Calculated properties

According to r²SCAN+rVV10, the etch step (*Ge)2(*GeH)Ge(SH) + HF(g) + HF(g) → (*Ge)2GeF(SH) + *GeH2 + HF(g) (HF breaking the Ge-Ge dimer bond, with a second HF as the proton's relay) on Ge(100)-(2×1), with one SH and one H on each dimer, and every SH on the same side of the row (at a site where one Ge atom starts bonded to S at 2.26, Ge at 2.45, Ge at 2.46, Ge at 2.50 Å, 1.28 nm² cell) has a bond distance of the new Ge–F bond in the final state of 1.78 Å and a bond distance of the new Ge–H bond in the final state of 1.52 Å.